Calculated properties

formula, space group, functional, average volume per atom [Å³ per atom]
tetragonal Cu1 Mg4 Zn1, I422, PET-OMat-S (machine-learned potential), 18.9